- WCrO₄ (Cmmm, no. 65), uniaxial strain ∥ [001]: +1.5%: LAK magnetic moment per atom 0.00 μB per atom
- NiPd (P3̄m1, no. 164), uniaxial strain ∥ [112̄0]: -0.5%: DFT (PBE) magnetic moment per atom 0.47 μB per atom